Relaxed structures from a DFT study of these cases:
- N on O's site with added H near the interface of amorphous Al2O3 on ZnO(11-20)
- N on O's site near the interface of amorphous Al2O3 on ZnO(11-20)

They can include metastable forms and reference structures, such as a clean host or a free molecule. Learned potentials proposed many of the starting structures, and made any amorphous part.

A periodic cell (Al50HNO138Zn64, charge +2), relaxed in r2SCAN:
254
Lattice="11.2082 0 0 0 10.4233 0 0 0 24.4161" pbc="T T T"
Zn 7.521 2.723 0.235
O 3.897 7.183 0.489
O 9.655 1.789 0.556
Zn 3.793 5.182 0.588
O 7.53 10.084 0.599
Zn 9.521 10.253 0.591
Zn 1.822 2.641 0.749
O 7.522 4.626 0.68
O 3.751 2.127 0.814
O 1.824 4.643 0.758
O 9.425 7.323 0.845
Zn 1.963 7.95 0.793
Zn 7.592 7.973 0.826
O 1.961 9.852 0.791
Zn 3.704 0.12 0.911
Zn 9.26 5.295 0.963
O 6.68 2.109 2.182
Zn 10.301 2.554 2.249
Zn 6.594 5.215 2.231
Zn 4.772 7.824 2.23
Zn 0.981 0.012 2.329
Zn 6.677 0.159 2.301
O 4.683 4.671 2.261
O 6.623 7.213 2.328
O 4.831 9.815 2.305
O 0.996 1.999 2.355
Zn 4.837 2.707 2.38
O 10.364 4.55 2.382
O 1.069 7.203 2.423
Zn 10.433 7.852 2.44
O 10.332 9.809 2.351
Zn 0.994 5.25 2.475
Zn 7.563 2.643 3.844
O 3.85 1.981 3.924
O 9.425 1.986 3.925
O 7.534 4.613 3.909
Zn 3.824 5.243 3.931
O 3.842 7.218 3.868
Zn 7.56 7.825 3.922
O 7.551 9.809 3.899
Zn 3.837 10.42 3.902
Zn 9.412 0.01 3.961
Zn 1.972 2.586 3.96
O 1.976 4.564 4.01
Zn 9.405 5.189 3.999
O 9.423 7.172 3.995
Zn 1.986 7.855 4.016
O 1.959 9.826 3.972
O 6.66 1.975 5.51
Zn 4.789 2.599 5.535
Zn 10.364 2.584 5.541
O 4.766 4.574 5.541
Zn 6.635 5.194 5.535
O 6.624 7.174 5.535
Zn 4.761 7.801 5.508
O 4.773 9.776 5.505
Zn 6.635 10.421 5.526
O 1.027 1.965 5.586
O 10.366 4.559 5.605
Zn 1.027 5.179 5.614
O 1.01 7.157 5.591
Zn 10.364 7.798 5.59
O 10.325 9.778 5.604
Zn 0.977 10.415 5.554
Zn 3.742 10.421 7.031
Zn 7.603 2.561 7.124
O 3.775 7.111 7.089
Zn 7.623 7.811 7.061
O 9.48 1.944 7.212
O 3.84 1.967 7.157
Zn 1.962 2.568 7.198
O 1.962 4.539 7.235
O 7.589 4.546 7.151
Zn 3.837 5.136 7.171
Zn 9.462 5.155 7.238
O 9.454 7.146 7.238
Zn 1.925 7.768 7.199
O 1.893 9.745 7.173
O 7.578 9.772 7.162
Zn 9.443 10.395 7.251
O 6.533 7.118 8.623
O 4.652 9.729 8.591
Zn 4.61 7.782 8.693
Zn 6.553 10.326 8.74
O 6.697 1.883 8.765
Zn 4.83 2.526 8.752
Zn 10.435 2.546 8.806
O 4.803 4.507 8.799
Zn 6.674 5.103 8.776
Zn 10.398 7.736 8.833
Zn 1.068 10.352 8.824
O 1.096 1.909 8.874
O 10.408 4.522 8.87
Zn 1.079 5.13 8.878
O 1.066 7.124 8.885
O 10.359 9.724 8.921
H 6.753 7.778 9.337
O 7.638 4.455 10.334
Zn 3.929 10.328 10.29
O 4.002 1.869 10.434
Zn 7.669 2.45 10.351
Zn 2.127 2.507 10.44
O 3.949 7.06 10.405
Zn 2.097 7.727 10.427
N 6.848 9.334 10.397
O 2.062 9.702 10.407
O 9.559 1.822 10.471
O 2.05 4.494 10.48
Zn 3.927 5.078 10.453
Zn 9.501 5.069 10.531
O 9.551 7.096 10.511
Zn 9.815 10.339 10.666
Zn 7.951 7.958 11.075
O 5.516 9.389 11.25
Zn 10.658 2.407 12.018
Zn 6.822 5.029 12.042
Zn 4.965 7.592 12.02
O 1.33 1.795 12.136
O 6.808 1.82 12.078
Zn 4.889 2.447 12.104
O 10.578 4.371 12.082
O 4.915 4.472 12.138
Zn 10.592 7.559 12.129
Zn 1.211 5.091 12.194
O 1.309 7.145 12.224
Zn 1.315 10.245 12.165
O 10.611 9.558 12.271
O 6.795 6.962 12.428
Zn 6.66 10.313 12.523
O 8.107 4.133 13.13
O 2.903 9.374 13.13
O 8.143 9.184 13.151
O 9.341 6.51 13.261
O 9.366 1.53 13.411
O 3.709 1.635 13.445
Al 7.829 2.463 13.424
O 2.491 4.234 13.429
O 3.834 6.767 13.428
Al 2.377 7.745 13.556
Al 2.176 2.486 13.705
Al 9.753 4.812 13.689
Al 4.064 5.018 13.677
Al 7.953 7.497 13.734
Al 9.635 9.894 13.986
Al 3.847 0.042 14.164
O 0.583 2.908 14.347
O 5.581 10.123 14.282
O 0.252 5.558 14.406
O 11.194 0.255 14.617
O 6.815 2.041 14.789
Al 10.432 1.944 14.853
O 4.934 4.258 14.979
O 1.363 8.135 15.015
O 9.845 8.322 14.976
O 9.567 3.7 15.127
Al 11.1 7.092 15.183
Al 1.344 4.367 15.32
Al 6.839 0.334 15.384
O 7.479 7.247 15.378
O 8.599 0.062 15.493
O 2.7 0.212 15.588
Al 1.072 9.827 15.707
O 2.54 2.909 15.763
O 2.781 5.524 15.79
Al 6.159 3.241 15.929
O 4.957 7.765 16.326
O 6.96 4.819 16.388
Al 3.729 4.105 16.472
Al 6.263 6.472 16.532
Al 8.845 7.593 16.531
O 10.255 1.811 16.625
O 10.339 6.592 16.698
Al 10.1 3.564 16.808
Al 3.246 1.494 16.876
O 4.728 2.59 16.885
O 0.478 4.346 16.945
O 6.351 0.001 17.018
Al 3.499 6.769 17.005
Al 9.545 0.183 17.086
O 0.057 9.778 17.195
O 7.299 2.592 17.311
O 4.741 5.488 17.471
O 8.962 8.906 17.738
Al 5.076 9.104 17.667
O 3.953 0.035 17.849
O 1.809 6.872 17.759
O 7.426 6.944 17.836
Al 7.543 4.239 17.925
Al 0.278 5.943 18.016
O 9.287 4.386 18.17
Al 7.029 1.154 18.259
O 2.136 1.539 18.35
O 2.991 4.004 18.385
O 3.984 7.877 18.507
O 8.717 0.763 18.616
Al 11.129 9.031 18.836
Al 7.717 8.316 18.908
Al 1.437 3.07 18.982
Al 4.58 4.539 19.002
O 10.742 7.296 19.148
Al 2.845 0.141 19.203
O 6.329 4.159 19.222
Al 2.436 7.696 19.203
O 6.225 9.255 19.162
O 1.663 9.254 19.323
O 10.957 2.434 19.392
O 0.592 4.78 19.45
Al 10.062 3.969 19.788
O 6.316 1.507 19.942
Al 9.734 1.289 20.072
O 10.423 9.969 20.164
O 8.689 2.821 20.277
O 2.166 6.699 20.535
O 8.19 7.802 20.508
Al 5.729 10.322 20.507
Al 7.016 3.139 20.566
O 4.104 4.81 20.677
Al 2.208 4.893 20.739
Al 9.814 7.004 20.662
O 3.928 10.338 20.659
O 1.944 3.078 20.756
O 9.55 5.261 20.919
O 6.842 4.432 21.782
O 11.026 7.71 21.784
O 10.119 1.187 21.939
O 6.657 9.688 21.859
Al 10.879 9.945 21.946
O 1.38 0.221 21.982
Al 5.23 5.127 22.038
Al 1.675 2.029 22.128
O 5.426 6.887 22.102
Al 7.089 7.819 22.12
Al 1.569 7.162 22.188
Al 3.122 10.158 22.341
O 1.76 5.315 22.398
Al 8.655 4.979 22.517
O 2.903 8.325 22.543
O 3.302 1.612 22.694
O 8.472 6.823 22.765
O 8.756 3.312 23.045
Al 10.104 2.291 23.33
O 0.664 2.802 23.41
O 4.563 4.214 23.43
Al 4.554 7.954 23.399
O 10.149 9.274 23.449
O 6.113 1.612 23.61
Al 4.542 2.438 23.649
O 10.255 5.344 23.621
Al 10.188 7.421 23.576
O 4.504 9.845 23.566
Al 6.343 10.195 23.617
Al 0.789 5.132 23.813
O 6.362 8.262 23.803
O 0.83 7.03 23.938

A periodic cell (Al50HNO138Zn64, charge +1, net moment 1 μB), relaxed in r2SCAN:
254
Lattice="11.2082 0 0 0 10.4233 0 0 0 24.4161" pbc="T T T"
Zn 7.532 2.716 0.26
O 3.926 7.177 0.51
O 9.641 1.759 0.592
Zn 3.808 5.18 0.632
O 7.554 10.077 0.605
Zn 9.539 10.225 0.606
O 7.541 4.636 0.676
O 3.766 2.1 0.85
Zn 1.849 2.64 0.8
O 1.851 4.641 0.768
Zn 1.986 7.934 0.791
Zn 7.621 7.963 0.843
O 1.978 9.837 0.776
Zn 3.721 0.098 0.935
O 9.455 7.306 0.855
Zn 9.29 5.279 0.963
O 6.702 2.098 2.182
Zn 6.621 5.207 2.238
Zn 6.704 0.145 2.306
Zn 10.319 2.531 2.262
O 4.714 4.656 2.287
O 6.659 7.202 2.35
Zn 4.808 7.809 2.253
O 4.861 9.798 2.314
O 10.365 9.781 2.348
Zn 1.01 10.411 2.327
O 1.009 1.972 2.379
Zn 4.863 2.694 2.402
O 10.389 4.526 2.377
O 1.103 7.187 2.425
Zn 10.463 7.828 2.45
Zn 1.012 5.237 2.482
O 3.874 1.956 3.934
O 9.437 1.955 3.923
Zn 7.582 2.619 3.853
O 7.557 4.588 3.907
O 3.879 7.195 3.886
O 7.584 9.775 3.885
Zn 3.868 10.398 3.915
Zn 1.999 2.564 3.969
O 2.003 4.541 4.005
Zn 3.849 5.222 3.951
Zn 9.429 5.16 3.997
O 9.457 7.138 3.995
Zn 2.021 7.83 4.023
Zn 7.594 7.792 3.962
O 1.995 9.799 3.959
Zn 9.441 10.405 3.954
O 6.676 1.925 5.502
Zn 10.384 2.547 5.534
Zn 4.814 2.565 5.547
O 4.794 4.539 5.547
Zn 6.661 5.168 5.536
Zn 4.806 7.767 5.527
O 4.812 9.741 5.504
Zn 1.009 10.378 5.543
Zn 6.675 10.371 5.513
O 1.044 1.927 5.573
O 10.397 4.52 5.59
Zn 1.049 5.157 5.608
O 1.057 7.132 5.601
O 6.668 7.145 5.583
Zn 10.398 7.76 5.595
O 10.362 9.738 5.579
Zn 3.787 10.37 7.033
Zn 7.616 2.516 7.115
O 7.615 4.486 7.132
O 3.863 7.093 7.137
O 1.945 9.705 7.147
O 3.859 1.918 7.16
O 9.482 1.889 7.183
Zn 1.989 2.543 7.165
O 1.993 4.512 7.221
Zn 3.863 5.122 7.168
Zn 9.477 5.117 7.215
O 9.478 7.098 7.219
Zn 2.005 7.73 7.203
Zn 7.609 7.717 7.197
O 7.602 9.703 7.151
Zn 9.462 10.341 7.215
O 4.686 9.668 8.609
Zn 6.539 10.313 8.646
Zn 4.831 2.515 8.747
Zn 6.684 5.069 8.738
Zn 4.832 7.702 8.718
O 1.091 1.881 8.823
O 6.689 1.856 8.763
Zn 10.427 2.511 8.765
O 4.804 4.48 8.802
O 10.425 4.479 8.847
Zn 1.085 5.116 8.843
O 6.688 7.035 8.828
Zn 10.431 7.69 8.801
Zn 1.11 10.326 8.775
O 1.098 7.101 8.87
O 10.414 9.681 8.862
Zn 2.116 2.542 10.337
O 7.65 4.41 10.326
Zn 3.927 10.341 10.252
O 9.516 1.775 10.43
O 3.983 1.873 10.441
Zn 7.638 2.432 10.355
Zn 3.913 5.094 10.422
O 3.957 7.081 10.401
O 9.508 7.074 10.449
Zn 7.631 7.62 10.449
Zn 2.103 7.724 10.406
N 6.867 9.47 10.44
O 2.076 9.701 10.399
O 2.032 4.517 10.475
Zn 9.51 5.059 10.481
Zn 9.958 10.322 10.591
H 7.49 10.112 10.936
O 5.603 9.503 11.285
Zn 10.56 2.426 11.948
O 1.236 1.803 12.006
Zn 6.822 5.022 12
Zn 4.965 7.604 11.971
O 6.78 1.799 12.141
Zn 4.87 2.473 12.095
O 10.552 4.377 12.084
O 4.918 4.489 12.099
Zn 10.504 7.602 12.055
Zn 1.312 10.233 12.135
Zn 1.172 5.17 12.178
O 1.279 7.212 12.241
O 6.782 6.985 12.307
O 10.597 9.594 12.263
Zn 6.472 10.349 12.809
O 8.075 4.151 13.144
O 8.074 9.296 13.199
O 2.893 9.44 13.168
O 2.502 4.244 13.322
O 9.31 6.549 13.262
O 9.361 1.544 13.442
O 3.624 1.687 13.449
Al 2.082 2.535 13.422
O 3.847 6.802 13.405
Al 7.82 2.479 13.46
Al 4.051 5.037 13.617
Al 7.907 7.563 13.588
Al 2.394 7.79 13.552
Al 9.725 4.85 13.674
Al 9.626 9.985 13.932
Al 3.732 0.135 14.261
O 0.672 2.891 14.384
O 0.268 5.548 14.372
O 5.459 10.193 14.472
O 11.183 0.308 14.63
O 6.847 2.046 14.857
Al 10.464 1.993 14.865
O 4.926 4.205 14.887
O 10 8.409 14.859
O 1.429 8.171 15.049
O 9.576 3.707 15.089
Al 11.191 7.098 15.131
O 7.555 7.395 15.343
Al 1.314 4.346 15.396
O 8.569 0 15.543
Al 6.821 0.36 15.492
O 2.619 0.298 15.678
O 2.783 5.566 15.698
Al 1.019 9.857 15.736
Al 6.198 3.279 15.975
O 2.471 3.041 16.073
Al 3.807 4.165 16.322
O 6.89 4.92 16.272
O 4.991 7.771 16.347
Al 9.023 7.853 16.286
Al 6.345 6.598 16.438
O 10.178 1.841 16.622
O 10.344 6.711 16.631
Al 9.957 3.595 16.827
O 4.725 2.671 16.938
O 0.33 4.414 16.907
Al 3.196 1.593 16.982
Al 3.459 6.757 17.001
O 6.328 0.13 17.127
Al 9.483 0.223 17.127
O 11.16 9.775 17.224
O 7.328 2.804 17.367
O 4.561 5.393 17.503
O 1.747 6.841 17.735
O 8.757 8.849 17.696
Al 5.03 9.139 17.711
O 3.917 0.077 17.887
Al 7.438 4.647 17.953
Al 0.182 5.942 18.008
O 7.222 6.651 18.015
O 9.203 4.498 18.177
Al 7.044 1.338 18.28
O 3.901 7.891 18.447
O 2.143 1.603 18.494
O 8.686 0.78 18.639
O 2.805 4.169 18.915
Al 7.625 8.147 18.899
Al 11.125 9.05 18.886
Al 1.328 3.088 19.142
Al 4.519 4.553 19.099
O 10.69 7.331 19.138
Al 2.374 7.66 19.178
O 6.164 9.143 19.178
Al 2.834 0.154 19.265
O 6.277 4.217 19.259
O 1.65 9.251 19.331
O 10.866 2.426 19.371
O 0.404 4.784 19.429
Al 9.979 3.991 19.776
O 6.291 1.526 19.949
Al 9.697 1.298 20.117
O 10.398 9.981 20.192
O 8.648 2.816 20.314
O 2.186 6.655 20.516
O 8.174 7.774 20.514
Al 5.748 10.301 20.49
Al 6.983 3.185 20.566
Al 2.333 4.826 20.723
Al 9.807 6.992 20.676
O 3.942 10.325 20.686
O 4.199 4.767 20.833
O 1.764 3.067 20.908
O 9.486 5.265 20.935
O 6.886 4.432 21.837
O 11.047 7.695 21.774
O 6.671 9.686 21.859
O 1.388 0.179 22.019
O 10.142 1.188 21.976
Al 10.884 9.931 21.968
O 5.463 6.879 22.147
Al 7.111 7.818 22.139
Al 1.644 1.982 22.232
Al 5.295 5.119 22.154
Al 1.605 7.125 22.172
O 1.824 5.3 22.4
Al 3.14 10.134 22.368
Al 8.66 4.971 22.546
O 2.935 8.297 22.543
O 3.301 1.595 22.733
O 8.495 6.83 22.79
O 8.784 3.31 23.095
Al 10.111 2.277 23.382
Al 4.579 7.946 23.419
O 0.664 2.764 23.519
O 4.625 4.193 23.527
O 10.158 9.251 23.457
O 6.124 1.598 23.627
O 10.289 5.342 23.617
Al 10.215 7.398 23.581
O 4.521 9.831 23.583
Al 6.362 10.188 23.626
Al 4.553 2.417 23.686
Al 0.83 5.121 23.803
O 6.389 8.269 23.821
O 0.859 7.019 23.929

A periodic cell (Al50HNO138Zn64, charge +1, net moment 1 μB), relaxed in r2SCAN:
254
Lattice="11.2082 0 0 0 10.4233 0 0 0 24.4161" pbc="T T T"
Zn 7.519 2.713 0.253
O 3.934 7.171 0.513
O 9.684 1.747 0.584
Zn 3.821 5.171 0.614
O 7.557 10.065 0.6
Zn 9.55 10.215 0.597
O 1.861 4.626 0.75
O 7.543 4.624 0.694
O 3.779 2.092 0.849
Zn 1.861 2.63 0.795
O 9.463 7.291 0.842
Zn 1.981 7.918 0.771
Zn 7.628 7.947 0.821
O 1.992 9.82 0.811
Zn 3.737 0.084 0.94
Zn 9.3 5.259 0.942
O 6.722 2.089 2.193
Zn 6.632 5.214 2.249
Zn 6.727 0.134 2.315
Zn 10.339 2.528 2.258
O 4.724 4.655 2.281
Zn 4.817 7.813 2.25
O 4.873 9.802 2.34
O 1.033 1.971 2.388
Zn 4.88 2.689 2.397
O 10.403 4.525 2.37
O 1.116 7.186 2.433
O 6.675 7.213 2.355
Zn 10.472 7.822 2.433
O 10.373 9.779 2.354
Zn 1.025 10.406 2.354
Zn 1.031 5.233 2.463
O 3.901 1.967 3.946
O 9.471 1.965 3.935
Zn 7.609 2.623 3.857
O 7.581 4.596 3.912
Zn 3.866 5.229 3.946
O 3.902 7.206 3.901
O 7.603 9.796 3.925
Zn 2.022 2.571 3.979
O 2.018 4.551 4.001
Zn 9.454 5.17 3.991
O 9.479 7.152 4.002
Zn 2.039 7.838 4.023
Zn 7.615 7.809 3.963
O 2.02 9.809 3.99
Zn 3.898 10.405 3.955
Zn 9.47 10.411 3.97
O 6.711 1.948 5.515
Zn 10.426 2.564 5.544
O 4.817 4.562 5.547
Zn 6.688 5.185 5.538
Zn 4.83 7.786 5.539
O 1.089 1.947 5.604
Zn 4.845 2.582 5.556
O 10.427 4.542 5.588
Zn 1.082 5.173 5.614
O 1.093 7.154 5.622
O 6.694 7.165 5.593
Zn 10.43 7.776 5.597
O 4.835 9.76 5.559
O 10.414 9.758 5.595
Zn 1.075 10.394 5.598
Zn 6.701 10.393 5.572
Zn 7.655 2.527 7.135
O 7.646 4.508 7.129
O 3.914 1.927 7.17
O 9.528 1.91 7.192
Zn 2.048 2.554 7.207
O 2.033 4.531 7.22
Zn 9.507 5.146 7.215
Zn 3.896 5.159 7.173
O 3.9 7.138 7.169
O 9.502 7.13 7.222
Zn 2.033 7.765 7.231
Zn 7.637 7.763 7.198
O 2.022 9.744 7.212
O 7.624 9.743 7.21
Zn 3.898 10.373 7.16
Zn 9.496 10.357 7.225
Zn 6.712 5.11 8.728
O 6.756 1.872 8.782
Zn 4.899 2.52 8.756
Zn 10.49 2.527 8.781
O 4.845 4.501 8.785
O 10.459 4.5 8.825
Zn 1.115 5.125 8.848
O 6.709 7.084 8.831
Zn 10.453 7.729 8.82
Zn 4.851 7.757 8.767
O 4.862 9.729 8.756
Zn 1.081 10.361 8.816
O 1.151 1.913 8.859
O 1.114 7.11 8.871
O 10.418 9.715 8.876
Zn 6.765 10.295 8.906
Zn 7.746 2.482 10.342
O 7.68 4.459 10.3
Zn 3.853 10.357 10.305
O 3.993 1.91 10.392
O 9.624 1.864 10.443
Zn 3.917 5.106 10.39
O 9.534 7.042 10.427
O 3.949 7.084 10.396
Zn 2.089 7.726 10.447
Zn 7.647 7.659 10.426
O 2.01 9.69 10.404
Zn 2.119 2.52 10.466
O 2.05 4.508 10.469
Zn 9.556 5.041 10.487
N 7.702 9.635 10.516
Zn 9.562 10.319 10.537
O 4.832 9.672 11.874
O 6.814 1.844 12.049
Zn 10.678 2.369 12.013
Zn 4.877 2.498 12.047
Zn 6.817 5.022 11.965
Zn 4.866 7.681 12.02
O 1.338 1.768 12.147
O 10.561 4.34 12.076
O 4.915 4.5 12.056
Zn 10.507 7.56 12.05
H 8.338 9.138 12.135
Zn 1.193 10.223 12.147
Zn 1.194 5.067 12.198
O 1.238 7.126 12.232
O 10.518 9.557 12.244
Zn 6.598 10.323 12.226
O 6.715 7.003 12.261
O 8.055 4.131 13.115
O 8.135 9.151 13.11
O 9.26 6.48 13.203
O 2.649 9.389 13.232
O 9.337 1.502 13.417
O 3.759 1.595 13.381
Al 7.81 2.457 13.433
O 2.503 4.162 13.363
O 3.768 6.768 13.407
Al 4.124 10.306 13.5
Al 4.037 5.012 13.567
Al 7.835 7.395 13.604
Al 2.292 7.726 13.589
Al 9.716 4.799 13.655
Al 2.207 2.405 13.753
Al 9.682 9.913 13.957
O 5.714 10.058 14.217
O 0.588 2.873 14.351
O 0.223 5.531 14.372
O 11.16 0.254 14.636
O 6.82 2.037 14.817
Al 10.42 1.941 14.852
O 4.934 4.241 14.856
O 9.924 8.309 14.867
O 9.534 3.683 15.089
O 1.372 8.097 15.105
Al 11.15 7.054 15.183
Al 1.279 4.331 15.331
O 7.48 7.305 15.329
Al 6.818 0.322 15.373
O 8.561 10.367 15.453
O 2.519 0.318 15.719
O 2.721 5.535 15.732
Al 1.047 9.841 15.742
O 2.536 2.966 15.753
Al 6.179 3.244 15.955
Al 3.787 4.154 16.259
O 6.895 4.867 16.26
Al 8.941 7.732 16.3
O 4.951 7.753 16.305
Al 6.241 6.507 16.459
O 10.13 1.788 16.604
O 10.288 6.615 16.654
Al 9.968 3.545 16.811
Al 3.194 1.504 16.867
O 4.674 2.695 16.924
O 0.369 4.332 16.908
O 6.318 0.094 17.022
Al 3.418 6.757 16.977
Al 9.449 0.147 17.082
O 11.114 9.722 17.212
O 7.296 2.75 17.352
O 4.592 5.414 17.439
O 8.697 8.812 17.645
Al 5.019 9.131 17.64
O 1.718 6.839 17.741
O 3.957 0.087 17.889
Al 7.447 4.579 17.923
Al 0.178 5.911 18.012
O 7.218 6.618 17.983
Al 7.018 1.265 18.228
O 9.21 4.443 18.161
O 2.147 1.615 18.409
O 3.888 7.887 18.415
O 8.667 0.727 18.61
O 2.794 4.18 18.82
Al 7.594 8.118 18.873
Al 11.123 9.038 18.876
Al 4.515 4.529 19.029
Al 1.328 3.07 19.081
O 10.673 7.319 19.131
O 6.152 9.141 19.129
Al 2.832 0.176 19.219
O 6.27 4.195 19.225
Al 2.37 7.675 19.165
O 1.647 9.267 19.313
O 10.866 2.402 19.353
O 0.407 4.765 19.434
Al 9.974 3.959 19.765
O 6.279 1.495 19.909
Al 9.683 1.27 20.08
O 10.389 9.96 20.192
O 8.64 2.785 20.301
Al 6.968 3.149 20.521
O 2.181 6.661 20.498
O 8.148 7.75 20.493
Al 5.723 10.279 20.453
Al 2.311 4.825 20.664
Al 9.788 6.974 20.661
O 3.919 10.324 20.669
O 1.795 3.043 20.847
O 4.183 4.755 20.769
O 9.47 5.241 20.913
O 6.866 4.397 21.803
O 11.032 7.648 21.772
O 6.641 9.666 21.836
O 1.379 0.184 22.026
O 10.137 1.188 21.965
Al 10.877 9.941 21.964
Al 5.272 5.096 22.102
O 5.449 6.857 22.138
Al 7.096 7.798 22.117
Al 1.649 1.992 22.2
Al 1.598 7.101 22.158
O 1.815 5.274 22.359
Al 3.132 10.127 22.352
Al 8.64 4.951 22.518
O 2.924 8.287 22.541
O 3.295 1.591 22.729
O 8.479 6.806 22.775
O 8.767 3.3 23.103
Al 10.111 2.279 23.367
Al 4.572 7.934 23.409
O 10.166 9.234 23.449
O 0.667 2.804 23.483
O 4.615 4.183 23.496
O 6.122 1.584 23.63
O 10.286 5.323 23.597
Al 10.223 7.371 23.561
O 4.513 9.821 23.58
Al 6.358 10.174 23.611
Al 4.552 2.407 23.675
Al 0.83 5.061 23.766
O 6.387 8.258 23.807
O 0.868 6.983 23.919
